Computed values

crystal	symmetry	system	method	remark	maximum zone-center phonon frequency (no LO-TO splitting) [1/cm]
uranium osmium carbide (U2OsC2)	I4/mmm	biaxially strained by +3.6% in the (001) plane	PET-OMat-S (machine-learned potential)	without LO-TO splitting	638
α-niobium dioxide	-	applied [001]–[110] shear of +3.6%	DFT (r2SCAN)	without LO-TO splitting	780
Hf2GaAl3	R-3m	-	DFT (PBEsol)	without LO-TO splitting	481
zirconium titanium nickel germanide (ZrTiNi2Ge2)	Pmn21	-	SevenNet-0 (machine-learned potential)	without LO-TO splitting	250
intermetallic In4AgAl3	P4/mmm	-	PET-MAD-S 1.6 (machine-learned potential)	without LO-TO splitting	218
Mg3RhO6	R-3	-	PET-OMat-S (machine-learned potential)	without LO-TO splitting	684
GeIrSi	Pnma	-	PET-OMat-S (machine-learned potential)	without LO-TO splitting	420
magnesium mercury cadmium selenide (MgHgCdSe3)	P3m1	-	PET-OMAD-S (machine-learned potential)	without LO-TO splitting	293
rhodium lithium zinc germanide (Rh8Li3ZnGe4)	I4/mmm	-	DFT (r2SCAN)	without LO-TO splitting	436
LiNbFeSn	F-43m	-	PET-OMat-S (machine-learned potential)	without LO-TO splitting	437
intermetallic SrLaRu2Pb2	P4mm	-	hybrid DFT (HSE06)	without LO-TO splitting	185
barium strontium aluminum oxide (Ba2SrAlO)	P4/mmm	-	DFT (PBEsol)	without LO-TO splitting	229
hafnium copper carbide (Hf2Cu6C)	Fm-3m	-	PET-OMat-S (machine-learned potential)	without LO-TO splitting	389
Hf2Zr2C3O	R-3m	-	hybrid DFT (HSE06)	without LO-TO splitting	668
lead tin titanium oxide (Pb2SnTiO6)	P4/mmm	-	MACE-MPA-0 (machine-learned potential)	without LO-TO splitting	704
Cd3ZnS2Te2	Pmm2	-	DFT (PBEsol)	without LO-TO splitting	266